Calculated properties

1. baddeleyite (ZrO₂), C_O-N_O, charge 0, spin 1/2, on the O site with 4 Zr at a mean 2.21 Å and the O site with 3 Zr at a mean 2.09 Å, about C1 symmetry, nucleus: Zr with 6 O at 2.07 to 2.31 Å and 1 C at 2.41 Å, 3.69 Å from the atom with the most spin: DFT-HSE06 (remark: this charge is never the stable one; the isotropic part is numerically unsure by about 3 MHz; the isotropic part lacks core polarization) ⁹¹Zr isotropic hyperfine coupling constant -8.20 MHz